{"compound": "protolytic elimination of CH4 from SiHCl(CH3)2 + HCl to form SiHCl2CH3 in the gas phase", "method": "ωB97X-D3(BJ)", "activation entropy at 298 K and 1 bar relative to the separated reactants on the singlet surface [J/(mol K)]": -146.3, "vibrational zero-point component of Δ‡H on the singlet PES referenced to the separated reactants [kJ mol⁻¹]": 5.8}
{"compound": "cleavage of the Hf–O bond by H2SO4 in water for the Hf(OH)3-OHf(OH)3 cluster model of HfO2", "system": "3 further explicit waters, etchant at 1 mol/L, its parts already together, a path on which the metal first binds the new group", "method": "ωB97M-V/SMD//B3LYP-D4", "remark": "this method missed its lab check; includes the metal's uptake of water; the metal may hold too few waters; forms with a further bridge, which can be much lower, were left out", "G(TS1) − G(separated reactants) for Hf–O formation at 25 °C [kJ mol⁻¹]": -133.2}
{"compound": "monoclinic HfO2", "system": "arsenic interstitial, charge +3, no free-carrier scattering, 1e20 defects/cm³, averaged over directions", "method": "PBEsol (partly with r2SCAN force constants) + T-matrix and Boltzmann transport", "remark": "the same calculation in r2SCAN missed its lab check on dopants that give free carriers; the defect's scattering is probably a little low; the host's anharmonic force constants fit less well than usual", "relative decrease in lattice thermal conductivity κL at 300 K [%]": 28, "additional thermal resistivity at 300 K [m K/kW]": 29}
{"compound": "α-quartz SiO2(0001) surface bearing 9.7 F/nm², after uptake of 2.8 HF/nm²", "system": "1.44 nm² cell", "method": "r2SCAN+rVV10", "remark": "a rebuilt layer, which a real surface needn't reach; from a provisional projection", "average F–Si ICOHP of added F bonded to 1 Si [eV]": -9.19, "mean BO(F–Si) by ICOBI, added F bonded to 1 Si": 0.68}
{"compound": "SiH2Cl2* scission to SiH2Cl* + Cl* on Si-terminated TaSi2 (10-12) precovered by 9.2 Cl nm⁻²", "system": "1.53 nm² cell", "method": "harmonic transition-state theory on optB88-vdW//rev-vdW-DF2", "remark": "the same calculation in rev-vdW-DF2 missed its lab check on clean surfaces' barriers; the layer has a lower arrangement that the search missed; the surface itself rearranges; counts from the reactant's rearranged layer; the top may be too high, as its layer is in a higher form than the reactant's; may include a further rebuilding of the surface; the layer is metastable; only an estimate, as no saddle converged", "log10 γ (reaction probability per gas-phase collision with the surface, no blocking by the layer, 300 °C)": -28.5}
{"compound": "adsorbate-free Ir(111) surface", "system": "ordered monolayer of the sulfonic acid C12H26O3S (R-SO3H → RSO3* + ½ H2, R = dodecyl), 3.93 molecules per nm², 1 per cell", "method": "optB88-vdW on rev-vdW-DF2 geometries", "remark": "not checked against measurements; noisy by about 0.05 eV", "Φ_bare [eV]": 5.77}
{"compound": "O vacancy with 2 N in place of 2 O beside it near the interface of orthorhombic Hf0.5Zr0.5O2(100) on amorphous SiO2", "system": "0.3 Å into the orthorhombic Hf0.5Zr0.5O2 from interface 1", "method": "HSE", "remark": "one site in one model; the defect moves or rebonds away from this site; includes a wider rearrangement of the stack; this method missed its lab check", "CTL (+5/+3) relative to the o-Hf0.5Zr0.5O2 VBM [eV]": 1.70, "CTL (+3/0) relative to the o-Hf0.5Zr0.5O2 VBM [eV]": 1.84, "CTL (0/-2) relative to the o-Hf0.5Zr0.5O2 VBM [eV]": 5.25}
{"compound": "cubic In2O3", "system": "calcium at the indium position, on the In site with 6 O neighbours at a mean 2.18 Å, net spin 1 μB at charge 0 and 0 μB at charge -1", "method": "HSE", "remark": "the same atoms are lower as another defect; from an extrapolated curve; such values missed their lab check", "structural relaxation energy of the q = 0 state from the atomic positions of the q = -1 state [eV]": 0.87, "Huang–Rhys S of the final charge state 0 after a vertical transition at the geometry of charge state -1": 31}
{"compound": "single Sb impurity in organosilicate low-k glass (SiCOH) with one methyl group for each three Si", "system": "Fermi level at mid-gap", "method": "PBEsol on r2SCAN geometries", "remark": "not checked against measurements; the glass is a bond-switching model", "most stable charge state [e]": 0.00}
{"compound": "A-type La2O3", "system": "copper at the lanthanum position, net spin 2 μB at charge +2 and 1 μB at charge +1", "method": "HISS", "remark": "it has rearranged away from the named sites; the same atoms are lower as another defect; such values missed their lab check", "vertical photoluminescence energy for electron capture at charge +2 [eV]": 3.58}
{"compound": "SiH2I2(ads) → SiH2I(ads) + I(ads) on Si-terminated IrSi(011), axes b < a < c, at an F precoverage of 5.1 nm⁻²", "system": "1.57 nm² cell", "method": "r2SCAN+rVV10//rev-vdW-DF2", "remark": "the same calculation in rev-vdW-DF2 missed its lab check on clean surfaces' barriers; a bond is so stretched that an adsorbate may be little more than its pieces; an adsorbed state may be short-lived", "Ea of the reverse step, with the products adsorbed apart as the reference [eV]": 2.80}
{"compound": "amorphous ternary oxide containing indium and zinc in a mole ratio of 5 to 1", "system": "In atom (bonded to 4 O and 1 H; to 4 O without the defect; 1.94 Å from the defect) at interstitial H (charge -1; as H on metal; nearest metals In at 1.8 Å, In at 1.9 Å, In at 2.1 Å, Zn at 3.1 Å and In at 3.4 Å)", "method": "HSE06 on r2SCAN geometries", "remark": "such values missed their lab check, which had only other elements; a learned potential made the glass; the structure isn't a minimum in HSE06; usually not the lowest form at this charge", "C_Q(¹¹⁵In) [MHz]": -196}
{"compound": "gas-phase ion-pair formation e⁻ + CrCp(CO)(NO) → Cr(CO)(NO)⁺ + Cp⁻ + e⁻", "method": "B2GP-PLYP-D3(BJ)//ωB97X-D3(BJ)", "remark": "not checked against measurements", "thermodynamic threshold (T = 0 K) [eV]": 8.56}
{"compound": "amorphous ternary oxide containing indium and zinc in a mole ratio of 1 to 5", "system": "Zn atom (bonded to 4 O and 1 H; to 4 O without the defect; 1.76 Å from the defect) at interstitial H (charge -1; as H on metal; nearest metals Zn at 1.7 Å, Zn at 1.8 Å, Zn at 2.2 Å, Zn at 2.7 Å and Zn at 2.7 Å)", "method": "r²SCAN", "remark": "not checked against measurements; a learned potential made the glass; usually not the lowest form at this charge; without the cell's charged background, about 0.2 eV higher per unit of positive charge; with the core hole its sign may differ", "initial-state Zn 1s core-level binding energy shift relative to the Zn average in the defect-free film [eV]": -0.28, "Zn 1s BE shift (initial state only, same atom, defective minus pristine) [eV]": -0.22}
{"compound": "Ga7AlAs8", "space_group": "#216", "system": "ruthenium at the aluminum position, an ordered alloy", "method": "r²SCAN", "remark": "this charge state isn't settled", "net atomic charge of Ru from Bader analysis, defect charge state -1 [e]": 0.02}
{"compound": "amorphous Ga-Zn oxide (Ga:Zn = 1:2)", "system": "Ga atom (neighbours O at 1.83, 1.89, 1.91, 1.92 and 2.11 Å; nearest metal Ga at 2.71 Å; 4.63 Å from the defect) at an O vacancy (charge +1; the missing O was bonded to 2 Ga and 1 Zn; nearest metals Zn at 1.4 Å, Ga at 2.1 Å, Ga at 2.5 Å, Ga at 2.7 Å and Ga at 3.3 Å)", "method": "LAK on r2SCAN geometries", "remark": "a learned potential made the glass; this form is never the stable one in HSE06", "s-projected atomic spin population (PAW sphere) [electrons]": 0.002, "p-projected spin density integrated over the atomic PAW sphere [electrons]": 0.000, "on-site d spin population (PAW sphere) [electrons]": 0.001}